Computed values

With vdW-DF-cx, we obtain for tetragonal ZrNbCN (No. 123) (-1.5% strain along the [001] axis, no transverse cell relaxation) (remark: without LO-TO splitting) a maximum zone-center phonon frequency (no LO-TO splitting) of 599 cm^-1.

With PET-OMAD-S (machine-learned potential), we obtain for InGaPAs (P3m1) (at 1 GPa) a cell volume per atom of 23.7 Å^3/atom.

With DFT-PBE, we obtain for hexagonal WZrRuN3 (No. 174) (with the lattice vectors of TaZrRuN3) a calculated VBM–CBM gap of 0.00 eV.

Calculations on α′-CoFe with PET-OMat-S (machine-learned potential) yield a ΔHf of -0.06 eV per atom.

With DFT-PBE, we obtain for body-centered cubic Au (remark: doubtful) an elastic stiffness coefficient c11 of 132.7 GPa and an elastic stiffness coefficient c12 of 142.1 GPa.

Calculations on monoclinic CoZnO2 (No. 8) with BLYP yield a ΔHf of -1.23 eV per atom.

Calculations on trigonal HgZnS2 (No. 156) with PET-OMat-S (machine-learned potential) yield a lowest optical-branch frequency at the BZ center (negative for an imaginary mode) of 16.48 cm^-1.

Calculations on a free-standing 2D crystal of InS (uniaxial Δa/a0 = +2.4% at fixed transverse dimensions, with a the shortest lattice vector) with PBE+D3(BJ)+SOC (remark: doubtful) yield a harmonic mean of the directional hole effective masses of 3.791 mₑ.

With DFT (LDA), we obtain for Hf3TiO8 (P-4m2) a ΔHf of -3.80 eV per atom.

With DFT-PBEsol, we obtain for RbMg2AsSe (I-4m2) (remark: doubtful) a c lattice constant of 14.60 Å.

With LDA (VWN), we obtain for ε-TiO (remark: doubtful) an electronic DOS in a window of about ±0.2 eV centered on the Fermi energy of 0.135 states/eV per atom.

Calculations on orthorhombic MgZnO2 (No. 25) (Pmm2 configuration) with DFT-PBEsol yield a cell volume per atom of 11.9 Å^3/atom.

With DFT-PBEsol, we obtain for rhombohedral ScGa2AlO6 (No. 146) (with the lattice vectors of ScIn2AlO6) a calculated VBM–CBM gap of 2.79 eV.

With PET-OMat-S (machine-learned potential), we obtain for monoclinic Hf3Se4Te2 (No. 12) (under an applied pressure of 1.5 GPa) a cell volume per atom of 27.0 Å^3/atom.

Calculations on InBP2 (P-4m2) with PET-OMAD-S (machine-learned potential) yield a lowest optical-branch frequency at the BZ center (negative for an imaginary mode) of 131.6 cm^-1.

Calculations on hexagonal BN (No. 187) ((0001)-plane biaxial strain: +4.5%) with GFN1-xTB (tight binding) yield a lowest optical-branch frequency at the BZ center (negative for an imaginary mode) of 16.33 cm^-1.